Task: estimate the HSE06 result for substitutional N on the S site in freestanding 1T-HfS2 monolayer (remark: a carrier spreads over the cell; such sites, shapes and spins missed their lab check).
Answer: net spin moment (charge 0) 1 μB, distance from the N atom to its nearest neighbour, Hf (charge 0) 2.04 Å and Bader charge of the N atom (charge 0) -1.65 e

Q: What does r²SCAN give for an extra molybdenum atom in H-free silicon oxycarbide glass containing 9% C (charge 0, mean over cells' lowest sites) (remark: the glass is a bond-switching model)?
A: The Bader charge of Mo is 1.08 e and the net spin moment is 4 μB.

Task: estimate the HSE06 result for one N atom replacing one O atom in amorphous In-Ga-Zn oxide (In:Ga:Zn atomic ratio 1:2:1) (at an O site originally bonded to Zn at 1.87 Å, Zn at 1.91 Å, In at 1.99 Å) (remark: a learned potential made the glass; not checked against measurements, and a related check on crystals missed; one site in one model).
Answer: reaction energy of filling the O vacancy (negative if favourable) (from ½N2, charge 0 when empty and -1 when filled, Fermi level at the conduction band minimum) 0.43 eV and reaction energy of filling the O vacancy (negative if favourable) (from ½N2, charge +2 when empty and -1 when filled, Fermi level at the conduction band minimum) -0.71 eV

Q: What does LAK on r²SCAN geometries give for an In atom (bonded to 6 O; 3.76 Å from the defect) at interstitial H (charge +1; as a hydroxyl; nearest metals Zn at 2.5 Å, Ga at 2.5 Å, In at 2.6 Å, Ga at 2.7 Å and In at 2.8 Å) in amorphous In-Ga-Zn oxide (In:Ga:Zn = 2:1:1) (remark: such values missed their lab check, which had only other elements; a learned potential made the glass)?
A: The quadrupole coupling C_Q of ¹¹⁵In is -107 MHz.

Task: estimate the r²SCAN result for N_O in the Mo(110)/a-Al2O3/Mo(110) stack (4.9 Å from the electrode's outer plane at interface 1, in the amorphous Al2O3, at a site bonded to 3 Al, 8.9×10¹³ per cm²) (remark: one site in one model; includes a wider rearrangement of the stack; not checked against measurements).
Answer: formation energy at the electrode's Fermi level (against N2 molecules and O2 molecules) 3.81 eV

Q: What does r²SCAN give for an O atom (bonded to 4 Zn; 2.81 Å from the defect) at an O vacancy holding one H (charge -1; as H on metal; the missing O was bonded to 1 Ga and 3 Zn; nearest metals Zn at 1.5 Å, Zn at 1.6 Å, Zn at 1.8 Å, Zn at 2.0 Å and Zn at 3.3 Å) in a-Ga-Zn-O (cation ratio Ga:Zn = 1:2) (remark: not checked against measurements; a learned potential made the glass; metals trap two of the electrons, and in HSE06 such forms are almost never as stable as charge +1; without the cell's charged background, about 0.2 eV higher per unit of positive charge; with the core hole its sign may differ)?
A: The initial-state O 1s binding-energy shift (relative to its element's mean in the defect-free film) is 0.08 eV and the initial-state O 1s binding-energy shift (relative to the same atom without the defect) is 0.15 eV.

Q: What does rev-vdW-DF2 give for bilayer α-In2Se3 (tetrahedral sides facing each other) sliding from AcBbA BcCaB to AcBbA CaAbC stacking (at -1% biaxial strain, sites lettered from the bottom, anions in capitals) (remark: not checked against measurements; a layer's own planes slip at some shifts, so it may keep its form only by symmetry; sensitive to the choice of valence shells)?
A: The interlayer binding energy is 15.80 meV/Å² and the peak interlayer shear stress is 294 MPa.

Task: estimate the HSE06+rVV10 on r²SCAN+rVV10 geometries result for single K adatom on a free-standing pristine 1T-ZrS2 monolayer (remark: not checked against measurements; may not be converged).
Answer: barrier to pass through the sheet from where it lands 6.39 eV

Q: What does r²SCAN+rVV10//rev-vdW-DF2 give for CH2(a) → CH(a) + H(a) on the (110) face of CsCl-prototype RuSi terminated by both Ru and Si (remark: not checked against measurements)?
A: The reaction energy (each species adsorbed separately) is 0.11 eV.

Q: What does HSE06 ΔSCF on r²SCAN geometries give for an O atom (neighbours Ga at 1.84 Å (which has 3 O), Ga at 1.89 Å (4 O), Zn at 2.01 Å (4 O); 1.87 Å from the defect) at an O vacancy holding one H (charge -1; as H on metal; the missing O was bonded to 3 Ga; nearest metals Ga at 1.4 Å, In at 2.1 Å, Zn at 2.4 Å, Ga at 3.3 Å and Ga at 3.4 Å) in amorphous 1:3:2 indium-gallium-zinc oxide (remark: not checked against measurements; a learned potential made the glass; metals trap two of the electrons, and in HSE06 such forms are almost never as stable as charge +1; without the cell's charged background, about 0.2 eV higher per unit of positive charge)?
A: The core-level O 1s binding-energy shift (relative to its element's mean in the defect-free film) is -0.51 eV.

Q: What does r²SCAN give for an O atom (bonded to 4 In; 3.76 Å from the defect) at an O vacancy holding two H (charge +2; as one H on metal and a hydroxyl; the missing O was bonded to 4 In; nearest metals In at 2.0 Å, In at 2.1 Å, In at 2.7 Å, In at 2.8 Å and In at 3.8 Å) in amorphous In2O3 (remark: such values missed their lab check; a learned potential made the glass)?
A: The quadrupole coupling C_Q of ¹⁷O is -2.98 MHz and the field-gradient asymmetry η is 0.34.

Task: estimate the RPBE//rev-vdW-DF2 result for the reaction CH3CH* → CH2CH* + H* on Ni(111) (remark: not checked against measurements).
Answer: reaction energy (each species adsorbed separately) 0.15 eV

Q: What does ωB97M-V//ωB97X-D3(BJ) give for gaseous Rh(CNMe) (name: (methyl isocyanide)rhodium)?
A: The Rh 4d share of the orbital emptied by vertical ionization is 60 %, the Rh 5s share of the orbital emptied by vertical ionization is 30 %, the C 2p share of the orbital emptied by vertical ionization is 5 % and the root-mean-square radius of the orbital emptied by vertical ionization is 1.5 Å.

Task: estimate the HSE06 result for V_O in amorphous In-Ga-O (In:Ga = 1:1 at. ratio) (180-atom sample no. 3, Fermi level at the conduction band minimum, against ½O2) (remark: a learned potential made the glass; not checked against measurements; the highest saddle's energy is only estimated; corrected for the glass's own relaxation).
Answer: lowest formation energy plus long-range migration barrier (charge +2) 3.45 eV

Task: estimate the HSE06 on r²SCAN geometries result for an In atom (bonded to 5 O; 3.26 Å from the defect) at interstitial H (charge +1; as a hydroxyl; nearest metals Zn at 2.5 Å, Zn at 2.6 Å, In at 2.8 Å, Zn at 2.9 Å and Zn at 3.0 Å) in amorphous 2:1:2 indium-gallium-zinc oxide (remark: such values missed their lab check, which had only other elements; a learned potential made the glass).
Answer: quadrupole coupling C_Q of ¹¹⁵In -103 MHz

Task: estimate the r²SCAN result for Sb replacing Ti in TiSi2 (space group Fddd, orthorhombic) (with a the shortest axis and c the longest) (remark: not checked against measurements).
Answer: formation energy relative to that of Sb's most stable site (extreme Ti-rich limit, where a native defect costs no energy) 5.21 eV, formation energy relative to that of Sb's most stable site (extreme Si-rich limit, where a native defect costs no energy) 0.00 eV and formation energy relative to that of Sb's most stable site (chemical potentials midway between their two extremes) 2.47 eV